DFT results

1. a-InGaZnO (In:Ga:Zn = 2:2:1), Ga atom (neighbours O at 1.79, 1.87, 1.88 and 2.00 Å; nearest metal Ga at 2.84 Å; 3.25 Å from the defect) at interstitial H (charge +1; as a hydroxyl; nearest metals Ga at 2.3 Å, Zn at 2.5 Å, Zn at 2.9 Å, In at 3.0 Å and In at 3.1 Å): LAK on r²SCAN geometries (remark: such values missed their lab check; a learned potential made the glass) nuclear quadrupole coupling constant C_Q of ⁷¹Ga 31.5 MHz, quadrupolar asymmetry 0.81
2. a-InGaZnO4 obtained at a quenching rate of 3 K ps⁻¹, Ga atom (bonded to 5 O at 1.83 to 2.18 Å), defect-free, melt-quenched sample 5: r²SCAN with semicore states (remark: such values missed their lab check; a learned potential made the glass) nuclear quadrupole coupling constant C_Q of ⁷¹Ga 13.9 MHz
3. a-Ga2O3, Ga atom (bonded to 4 O; 2.92 Å from the defect) at interstitial H (charge -1; as H on metal; nearest metals Ga at 1.5 Å, Ga at 2.9 Å, Ga at 2.9 Å, Ga at 3.0 Å and Ga at 3.3 Å): HSE06 on r²SCAN geometries (remark: such values missed their lab check; a learned potential made the glass; usually not the lowest form at this charge) nuclear quadrupole coupling constant C_Q of ⁷¹Ga -22.7 MHz
4. amorphous In-Ga-Zn oxide (In:Ga:Zn = 1:2:1), Ga atom (neighbours O at 1.82, 1.85 and 1.86 Å; H at 1.65 Å; nearest metal Ga at 2.98 Å; 1.65 Å from the defect) at an O vacancy holding one H (charge +1; as H on metal; the missing O was bonded to 1 In and 2 Ga; nearest metals Ga at 1.8 Å, In at 1.9 Å, Ga at 2.2 Å, Ga at 3.6 Å and Ga at 3.7 Å): r²SCAN (remark: such values missed their lab check; a learned potential made the glass; includes a lasting rearrangement of the glass) nuclear quadrupole coupling constant C_Q of ⁷¹Ga -17.3 MHz, quadrupolar asymmetry 0.74
5. In-Ga-O in the amorphous phase (In:Ga at. ratio 1:2), Ga atom (bonded to 5 O; to 4 O without the defect; 3.67 Å from the defect) at an O vacancy holding one H (charge +1; as H on metal; the missing O was bonded to 1 In and 3 Ga; nearest metals Ga at 2.1 Å, Ga at 2.1 Å, In at 2.2 Å, Ga at 2.4 Å and Ga at 3.2 Å): LAK on r²SCAN geometries (remark: such values missed their lab check; a learned potential made the glass; the sign means little, as η is near 1) nuclear quadrupole coupling constant C_Q of ⁷¹Ga 15.2 MHz
6. In-Ga-O in the amorphous phase (In:Ga at. ratio 1:1), Ga atom (neighbours O at 1.80, 1.86 and 1.89 Å; H at 1.63 Å; nearest metal Ga at 2.83 Å; 1.63 Å from the defect) at an O vacancy holding two H (charge 0; as two H on metals; the missing O was bonded to 1 In and 2 Ga; nearest metals Ga at 1.9 Å, Ga at 2.0 Å, In at 2.2 Å, In at 3.2 Å and Ga at 3.2 Å): HSE06 on r²SCAN geometries (remark: such values missed their lab check; a learned potential made the glass) nuclear quadrupole coupling constant C_Q of ⁷¹Ga -20.5 MHz, quadrupolar asymmetry 0.69
7. amorphous In-Ga-Zn oxide (In:Ga:Zn = 5:1:3), Ga atom (bonded to 4 O at 1.83 to 1.87 Å), defect-free, quenched sample 1: r²SCAN (remark: such values missed their lab check; a learned potential made the glass) nuclear quadrupole coupling constant C_Q of ⁷¹Ga 17.0 MHz, quadrupolar asymmetry 0.20
8. Ga-Zn-O in the amorphous phase (Ga:Zn at. ratio 1:1), Ga atom (with a share of the trapped electrons; neighbours O at 1.86, 1.87 and 2.01 Å; nearest metal Ga at 2.38 Å; 4.33 Å from the defect) at an O vacancy holding one H (charge -1; as H on metal; the missing O was bonded to 3 Ga; nearest metals Ga at 1.8 Å, Ga at 1.9 Å, Ga at 2.3 Å, Zn at 3.1 Å and Zn at 3.2 Å): LAK on r²SCAN geometries (remark: such values missed their lab check; a learned potential made the glass; metals trap two of the electrons, and in HSE06 such forms are almost never as stable as charge +1; the sign means little, as η is near 1) nuclear quadrupole coupling constant C_Q of ⁷¹Ga 30.2 MHz, quadrupolar asymmetry 0.93
9. a-InGaZnO (In:Ga:Zn = 1:3:2), Ga atom (bonded to 4 O; 3.25 Å from the defect) at an O vacancy (charge +2; the missing O was bonded to 2 In and 1 Ga; nearest metals Ga at 2.0 Å, Ga at 2.4 Å, In at 2.4 Å, In at 3.0 Å and Ga at 3.0 Å): LAK on r²SCAN geometries (remark: such values missed their lab check; a learned potential made the glass; includes a lasting rearrangement of the glass) nuclear quadrupole coupling constant C_Q of ⁷¹Ga 26.8 MHz
10. a-InGaZnO (In:Ga:Zn = 4:1:1), Ga atom (bonded to 6 O; 3.25 Å from the defect) at interstitial H (charge -1; as H on metal; nearest metals In at 1.7 Å, In at 2.1 Å, In at 3.1 Å, Ga at 3.2 Å and Ga at 3.4 Å): HSE06 on r²SCAN geometries (remark: such values missed their lab check; a learned potential made the glass; usually not the lowest form at this charge; the sign means little, as η is near 1) nuclear quadrupole coupling constant C_Q of ⁷¹Ga -11.8 MHz
11. amorphous In-Ga-Zn oxide (In:Ga:Zn = 3:1:1), Ga atom (bonded to 5 O at 1.86 to 2.05 Å), defect-free, quenched sample 2: r²SCAN (remark: such values missed their lab check; a learned potential made the glass; the sign means little, as η is near 1) nuclear quadrupole coupling constant C_Q of ⁷¹Ga 7.4 MHz, quadrupolar asymmetry 0.95
12. a-InGaZnO (In:Ga:Zn = 2:3:1), Ga atom (bonded to 5 O at 1.84 to 2.10 Å), defect-free, melt-quenched sample 2: HSE06 on r²SCAN geometries (remark: such values missed their lab check; a learned potential made the glass) nuclear quadrupole coupling constant C_Q of ⁷¹Ga -23.7 MHz